Calculated properties

gaseous GeH2(OMe)2, name: dimethoxygermane
functional: G0W0@ωB97X-D3(BJ)//ωB97X-D3(BJ)
remark: not checked against measurements
binding energy of occupied level 11 (counted from the highest, with levels of like energy grouped): 22.3 eV
binding energy of occupied level 12 (counted from the highest, with levels of like energy grouped): 30.7 eV

gaseous CF3CF=CHF, name: (Z)-1,2,3,3,3-pentafluoropropene
functional: G0W0@ωB97X-D3(BJ)//ωB97X-D3(BJ)
remark: not checked against measurements
binding energy of occupied level 11 (counted from the highest, with levels of like energy grouped): 20.8 eV
binding energy of occupied level 12 (counted from the highest, with levels of like energy grouped): 20.9 eV
binding energy of occupied level 13 (counted from the highest, with levels of like energy grouped): 22.1 eV
binding energy of occupied level 14 (counted from the highest, with levels of like energy grouped): 24.4 eV
binding energy of occupied level 15 (counted from the highest, with levels of like energy grouped): 26.8 eV
binding energy of occupied level 16 (counted from the highest, with levels of like energy grouped): 38.9 eV